Computed values

| Formula | Symmetry | Method | Remark | Result | measured |
|---|---|---|---|---|---|
| LiOsO3 | R-3 | r²SCAN | - | maximum atomic magnetic moment μ_max 1.23 μ_B; μ_0M_s 0.00 T; energy of the lowest non-ferromagnetic order relative to the ferromagnetic state -168 meV per magnetic atom | - |
| Ti-Ru-Cu compound Ti4Ru3Cu3 | Pm | r²SCAN | - | maximum atomic magnetic moment μ_max 0.43 μ_B; μ_0M_s 0.01 T; unsigned degree of spin polarisation at EF 1 %; energy of the lowest non-ferromagnetic order relative to the ferromagnetic state 7 meV per magnetic atom | - |
| Mo3BN5 | P1 | r²SCAN | the magnetic order is undecided | maximum atomic magnetic moment μ_max 0.60 μ_B; μ_0M_s 0.05 T; unsigned degree of spin polarisation at EF 57 % | - |
| FeTe | P2/c | r²SCAN | - | maximum atomic magnetic moment μ_max 3.18 μ_B; μ_0M_s 0.00 T; unsigned degree of spin polarisation at EF 0.00 %; energy of the lowest non-ferromagnetic order relative to the ferromagnetic state -115.6 meV per magnetic atom | FeTe (P4/nmm): ordered moment 2 μB (for Fe) |